Al2Au [I4/mcm, no. 140], at the lattice parameters of Al2Cu; r²SCAN; density of states within about 0.4 eV of the Fermi level: 0.266 states/eV per atom